| Compound | Symmetry | Method | D(EF) [per eV per atom] |
|---|---|---|---|
| Mg-Zr-Ir-Pt compound MgZrIrPt | I-4m2, #119 | r2SCAN meta-GGA | 0.25 |
| magnesium hafnium ruthenium boride MgHf2Ru5B2 | P4/mbm, #127 | r2SCAN meta-GGA | 0.79 |